{"compound": "Ruddlesden–Popper Li2SrNb2O7", "space_group": "Cmcm", "method": "r2SCAN", "crystal density [g/cm^3]": 4.71, "E_hull (compound itself excluded from the hull) [meV per atom]": 6, "E_coh per atom [eV atom⁻¹]": 6.06}
{"compound": "Dy3Pd2Ge3", "space_group": "Cmcm", "method": "r2SCAN", "crystal density [g/cm^3]": 9.42, "E_hull (compound itself excluded from the hull) [meV per atom]": 8, "D(EF) [per eV per atom]": 0.28}
{"compound": "orthorhombic dicalcium silicide", "method": "r2SCAN+rVV10", "crystal density [g/cm^3]": 2.20, "E_hull (compound itself excluded from the hull) [meV per atom]": -44, "E_coh per atom [eV atom⁻¹]": 3.64, "experimental value": "density 2.17 g/cm³ (PbCl2 type)"}
{"compound": "Y2Cu2In", "space_group": "P4/mbm", "method": "r2SCAN", "crystal density [g/cm^3]": 6.61, "E_hull (compound itself excluded from the hull) [meV per atom]": -24, "E_coh per atom [eV atom⁻¹]": 4.12, "D(EF) [per eV per atom]": 0.80}
{"compound": "chalcopyrite cadmium germanium diarsenide", "space_group": "I-42d", "method": "r2SCAN+rVV10", "crystal density [g/cm^3]": 5.58, "E_hull (compound itself excluded from the hull) [meV per atom]": -15, "E_coh per atom [eV atom⁻¹]": 3.01, "experimental value": "density 5.6 g/cm³ (chalcopyrite, 298 K, crystalline)"}
{"compound": "SrCrO(BO3)", "space_group": "Pnma", "method": "r2SCAN+U", "crystal density [g/cm^3]": 4.40, "E_hull (compound itself excluded from the hull) [meV per atom]": 50}
{"compound": "Hf4TiN4", "space_group": "I4/m", "method": "PBEsol", "crystal density [g/cm^3]": 12.34, "E_hull (compound itself excluded from the hull) [meV per atom]": 34, "D(EF) [per eV per atom]": 0.51}
{"compound": "LiNbO3-type zinc metatitanate", "method": "r2SCAN+rVV10", "crystal density [g/cm^3]": 5.27, "E_hull (compound itself excluded from the hull) [meV per atom]": 25, "E_coh per atom [eV atom⁻¹]": 5.71, "experimental value": "ZnTiO3 (R-3): density 5.12 g/cm³ (298 K)"}
{"compound": "BiSb2Te3", "space_group": "P-3m1", "method": "r2SCAN+D4", "crystal density [g/cm^3]": 6.89, "E_hull (compound itself excluded from the hull) [meV per atom]": 8, "D(EF) [per eV per atom]": 0.02}
{"compound": "CuMg2AlSe4", "space_group": "I-42m", "method": "r2SCAN", "crystal density [g/cm^3]": 3.95, "E_hull (compound itself excluded from the hull) [meV per atom]": 18, "E_coh per atom [eV atom⁻¹]": 3.72}
{"compound": "CuRuO4", "space_group": "Pnc2", "method": "vdW-DF-cx", "crystal density [g/cm^3]": 6.28, "E_hull (compound itself excluded from the hull) [meV per atom]": 26, "D(EF) [per eV per atom]": 0.41}
{"compound": "Pt4Cu5Al", "space_group": "P-1", "method": "r2SCAN", "crystal density [g/cm^3]": 14.12, "E_hull (compound itself excluded from the hull) [meV per atom]": 29, "E_coh per atom [eV atom⁻¹]": 4.96, "D(EF) [per eV per atom]": 0.34}